compound; space group; theory; resistivity–mean free path product along the worst axis [×10⁻¹⁶ Ω m²]
FeNiP6; C2/m; r²SCAN; 508